First-principles data

bare W(110), surface W atom (bonded to H and 10 W; level with the adsorbate-free surface's top heavy atom; one of 4 alike) beside the adsorbed product of the step H2 → H* + H* (H2 dissociates at a bond to H), coverage 0.88 per nm²
functional: r2SCAN on r2SCAN+rVV10 geometries
remark: the product may have lower forms
Bader effective charge of tungsten in the ground state: 0.07 e
final-state Bader charge of W, including the core-hole charge: -0.50 e